First-principles data

With PET-OMAD-S (machine-learned potential), we obtain for rhombohedral ordered SnS<sub>0.5</sub>Se<sub>0.5</sub> (R-3m) (R-3m order with 38% unlike pairs) a relative energy taking the R-3m atomic ordering with 12% unlike-species pairs as zero of 0.213 meV atom⁻¹.